Simulation summary

r2SCAN predicts that AuAlGeSe4 (C2, #5) has a volume of 27.7 Å³ per atom.
r2SCAN predicts that B27 hafnium monoboride has a density of 12.17 g/cm³, an energy above competing phases of 14 meV/atom, a cohesive energy of 7.07 eV/atom and a states at Fermi level of 0.37 per eV per atom. In the lab, it shows a density of 12.19 g/cm³ (orthorhombic, theoretical density).
HSE06 gives Li2CaPbF6 (Fm-3m, #225) an electronic permittivity of 2.79, a lowest optical vibration at Γ of -169 cm⁻¹ and a highest vibration at Γ, with the longitudinal shift of 572 cm⁻¹.
HSE06 predicts that Cd2SbP2I (C2/c, #15) has a calculated least direct gap of 2.31 eV.